Computed values

Rh substituting for Si (RhSi) in TaSi₂ in P6₂22, hexagonal was studied in r2SCAN, where its Bader charge on Rh equals -0.96 e, its atomic magnetic moment of rhodium equals 0 μB, its Ω_rel equals 4.5 Å3, its d_min(Rh-Si) equals 2.49 Å and its d_min(Rh-Ta) equals 2.68 Å.

Within r2SCAN, Rh migration by the interstitial mechanism in NiSi in Pnma (axes b < a < c) is found to have a Bader charge of Rh in the lowest-energy configuration of -1.17 e, a magnetic moment of the rhodium atom in the minimum-energy configuration of 0 μB, a relaxation volume Ω_rel of the lowest-energy state of 17.8 Å3, a shortest Rh–Si interatomic distance in the most stable configuration of 2.31 Å and a shortest Rh–Ni interatomic distance in the most stable configuration of 2.60 Å.